Simulation summary

| formula | space group | system | functional | result |
|---|---|---|---|---|
| (101)-oriented Ba$_2$SrO$_3$ surface | Immm | BaO-terminated, with SrO beneath | DFT-r2SCAN | shift of the outer Ba atoms toward the vacuum, relative to the slab midplane 0.06 angstrom; shift of the outer O atoms toward the vacuum, relative to the slab midplane -0.29 angstrom |
| BaP$_3$ | C2/m | C-on-P substitution, site 4i at 0.41 0 0.02 | r2SCAN+rVV10 with HSE06 band edges | N$_{unpaired}$ (q = +1) 0.00; N$_{unpaired}$ (q = 0) 1; N$_{unpaired}$ (q = -1) 0.00 |